Computed values

We ran r2SCAN on tetragonal Ge₃Ru₄V(100) (space group I4/mmm) (10.6 Å thin film) and found that its work function Φ is 4.71 eV.
When rhombohedral NOZr₃(0001) (space group R3̄) (20.8 Å thin film) is calculated with HSE06, the work function Φ is 4.12 eV.
We ran PBEsol on a thin film exposing the (010) face of PdZn₅ (~12 Å thick, outermost Zn replaced by In) and found that its work function Φ is 3.78 eV.
When a sheet of TaSn2PtSe8 (space group Pm) (2 layers) is calculated with HISS+SOC, the work function Φ is 5.38 eV.
When Heusler Co₂FeGa(110) (4.0 Å thin film) is calculated with HSE06 (remark: doubtful), the work function Φ is 4.34 eV.
When orthorhombic C₃Ti₃V(001) (space group Cmcm) (4.3 Å thin film) is calculated with PBEsol, the work function Φ is 4.11 eV.
When tetragonal In₃Zr(100) (space group I4/mmm) (10.6 Å thin film) is calculated with MS-B86bl, the work function Φ is 4.05 eV.
We ran PBEsol on orthorhombic Rh₂Ta(001) (space group Pnma) (12.3 Å thin film) and found that its work function Φ is 4.18 eV.
We ran r2SCAN on the (110) surface of Nb5Ir4Pd (space group P4/mmm) (4.0 Å film) and found that its work function Φ is 4.18 eV.
We ran HSE06 on tetragonal NSZr₄(100) (space group I4₁md) (7.9 Å thin film) and found that its work function Φ is 3.21 eV.
We ran PBEsol on the (111) surface of Ca2Rh6B (space group Fm-3m) (18.7 Å film) and found that its work function Φ is 4.01 eV.
We ran PBEsol on the (001) surface of Hf3AuGa3 (space group C2/m) (12.5 Å film) and found that its work function Φ is 4.19 eV.
When a thin film exposing the (001) face of CoSe₂ (~10 Å thick, outermost Se replaced by Te) is calculated with WC, the work function Φ is 4.91 eV.
When tetragonal ordered Mg₀.₅Zn₂.₅Hf₂(110) (space group P4/mmm) (4.6 Å thin film) is calculated with optPBE-vdW, the work function Φ is 4.12 eV.
When tetragonal Hf₅In₃(110) (space group P4/mmm) (10.9 Å thin film) is calculated with BEEF-vdW, the work function Φ is 4.12 eV.
When the (001) surface of CoNi2Al2 (space group I4/mmm) (7.2 Å film) is calculated with PBEsol, the work function Φ is 4.86 eV.
We ran BEEF-vdW on tetragonal ordered Ta₀.₆₂₅Nb₀.₃₇₅(110) (space group P4/mmm) (11.6 Å thin film) and found that its work function Φ is 4.82 eV.
When the (001) surface of Nb6Mo5Mn (space group Immm) (20.2 Å film) is calculated with WC, the work function Φ is 4.22 eV.
We ran HSE12s on the (100) surface of SrMgPdGe2 (space group I-4m2) (8.6 Å film) and found that its work function Φ is 3.43 eV.
When rhombohedral N₂Sc₂Zr(112̄0) (space group R3̄m) (6.4 Å thin film) is calculated with HSEsol, the work function Φ is 2.98 eV.
When hexagonal Hf₆Sn₂Zn(101̄0) (space group P6̄2m) (6.6 Å thin film) is calculated with r2SCAN+SOC, the work function Φ is 4.00 eV.
When tetragonal IrNb₅Rh₄(101) (space group P4/mmm) (11.2 Å thin film) is calculated with r2SCAN+D3(BJ), the work function Φ is 4.07 eV.
We ran HSE06 on the (001) surface of Ni8Sb (space group I4/mmm) (7.2 Å film) (remark: doubtful: the cells may be in different spin or electronic states, so their differences needn't come from the stated change) and found that its work function Φ is 4.47 eV.
When Br substituting for S in a sheet of TaSSe (1 in 12) is calculated with LDA (remark: doubtful), the work function Φ is 5.83 eV.
We ran r2SCAN+D3(BJ) on tetragonal InScZr(100) (space group I4mm) (4.9 Å thin film) and found that its work function Φ is 3.28 eV.
When tetragonal Cu₂Ti₃(110) (space group I4/mmm) (6.5 Å thin film) is calculated with BEEF-vdW, the work function Φ is 4.40 eV.
We ran HSE06 on trigonal LaNi₂ScSi₂(112̄0) (space group P3̄m1) (6.2 Å thin film) and found that its work function Φ is 3.76 eV.
When hexagonal ordered ScTe₀.₅Se₀.₅(112̄0) (space group P6̄m2) (5.8 Å thin film) is calculated with r2SCAN, the work function Φ is 3.22 eV.
We ran WC on the (100) surface of LaCuNiGe2 (space group I-4m2) (6.3 Å film) and found that its work function Φ is 3.63 eV.
We ran v2-sregTM on cubic CrIrSiV(110) (space group F4̄3m) (6.2 Å thin film) (remark: doubtful) and found that its work function Φ is 4.72 eV.
When a thin film exposing the (010) face of GaIrLaY (~10 Å thick, indexed on the ordered crystal's axes, outermost Ga replaced by In) is calculated with HISS+SOC, the work function Φ is 2.97 eV.
When tetragonal Bi₂HfMgPt₂(110) (space group I4̄2d) (6.8 Å thin film) is calculated with HSE06, the work function Φ is 4.22 eV.